decomposition of adsorbed Ru(acac)2 to adsorbed Ru(acac) and adsorbed acetylacetonate on Ru(10-11), acac: acetylacetonate by RPBE//rev-vdW-DF2 (remark: this method puts whole depositions too far uphill; close to its periodic image, so may depend on the cell's size) -> reaction energy with each species adsorbed separately -0.77 eV
the reaction Si2H6* + Br* → SiH3SiH2* + HBr* on Mo(110) precovered with 5.3 Br per nm², 1.12 nm² cell by rev-vdW-DF2 (remark: not checked against measurements; an adsorbed state may be short-lived; only a state on top of the layer, and a chemisorbed one may have been missed; it may split as it lands; the layer rearranges into a higher form than its reference, and a lower one may exist) -> reaction energy with each species adsorbed separately -0.03 eV